Computed values

[SCAN] diiron arsenide (Fe2As) (P4/nmm), alternating spin-up and spin-down (100) planes (remark: doubtful: it includes the strain energy of another functional's geometry): ΔE relative to the FM-initialized calculation = 141.1 meV per Fe atom
[MS2] face-centered cubic platinum: mean density of states in a window of roughly ±0.2 eV centred on E_F = 1.712 states/eV per atom, Fermi velocity averaged over the Fermi surface = 4.430 10⁵ m/s
[PET-MAD-S 1.6 (machine-learned potential)] Nb2ZrHf3N6 (P3m1): ΔE_f = -1.69 eV atom⁻¹
[PET-MAD-S 1.6 (machine-learned potential)] AgKGeS3 (P2_1): mean atomic volume = 25.5 A^3/atom
[WC] PdPtSi2 (P4/mmm): computed band gap E_g = 0.00 eV
[PBE] Eu3GaO (Pm-3m), +3% uniaxial strain along [111], other dimensions held: net magnetic moment μ = 4.24 Bohr magnetons per atom
[SCAN] iron (Fe) (I4/mmm), +2% (001) biaxial strain, out-of-plane dimension fixed: net magnetic moment μ = 0.00 Bohr magnetons per atom; vs measured: Fe (bct, I4/mmm): saturation moment per atom 2.2 μB (40 K, 0.8 nm film on MgO(001), Au capped, polarised neutron reflection)
[PBEsol] hcp ruthenium, -3% equibiaxial strain in (10-10): mean density of states in a window of roughly ±0.2 eV centred on E_F = 0.762 states/eV per atom, Fermi velocity averaged over the Fermi surface = 6.952 10⁵ m/s
[PBE+D3(BJ)] Al2GaB3N6 (Amm2): electron effective mass m* = 0.73 m_0
[SevenNet-0 (machine-learned potential)] W2ThLaB8 (Amm2), -1.5% equibiaxial strain in (001): mean atomic volume = 11.3 A^3/atom
[PW91] In2PAs (P-4m2), +2% biaxial strain in the (110) plane: mean atomic volume = 28.2 A^3/atom
[LAK] WTaSe4 (P-6m2), uniaxial strain ε = +2% along [11-20]: mean density of states in a window of roughly ±0.2 eV centred on E_F = 0.395 states/eV per atom
[LDA] B2 AuY (Pm-3m): mean density of states in a window of roughly ±0.2 eV centred on E_F = 0.617 states/eV per atom, Fermi velocity averaged over the Fermi surface = 6.048 10⁵ m/s
[Stillinger-Weber (force field)] CdHgSTe (P3m1), -0.5% uniaxial strain along [0001]: lowest zone-centre optic mode frequency (negative when imaginary) = 55.81 cm-1
[HSE06] TiZrBa2O6 (P4mm) (remark: doubtful: the cell may not be fully relaxed): computed minimum vertical band gap = 3.523 eV
[MACE-MPA-0 (machine-learned potential)] rock-salt thorium monocarbide (Fm-3m): isotropic shear modulus μ (Hill approximation) = 64.72 GPa, Young's modulus E in the Hill approximation = 167.9 GPa, single-crystal elastic constant C11 = 224.7 GPa, single-crystal elastic constant C12 = 94.29 GPa, single-crystal elastic constant C44 = 64.40 GPa, Poisson's ratio from the Hill-averaged bulk and shear moduli = 0.297
[PET-MAD-S 1.6 (machine-learned potential)] Sr2Pd4As2SbP (P4mm), +2.4% biaxial strain in the (100) plane: strain energy = 10.48 meV atom⁻¹, half-trace of the in-plane stress tensor (compression negative) = 3.285 GPa
[PBEsol] Sc5C3N (P6_3mc), at 1.5 GPa: ΔV/V = -1.167 %
[vdW-DF-C09] HfAl2CaO6 (R32): computed band gap E_g = 3.95 eV
[SevenNet-l3i5 (machine-learned potential)] HfZr6TiN8 (P2/m): mean atomic volume = 11.9 A^3/atom
[PET-MAD-S 1.6 (machine-learned potential)] Ga4PBi2Sb (I-42m), uniaxial strain ε = +3% along [001]: strain energy = 4.255 meV atom⁻¹, stress along the uniaxial loading direction (positive for tension) = 1.630 GPa
[GW (G₀W₀@PBE)] half-Heusler titanium nickel tin, +2.25% equibiaxial strain in (001): computed band gap E_g = 0.55 eV
[LDA] WZ aluminum arsenide: compression modulus = 75 GPa; vs measured: AlAs (zincblende, F-43m): bulk modulus 77 GPa
[HSE06] ordered Hf0.25Ti0.75O2 (P-4m2): computed band gap E_g = 3.49 eV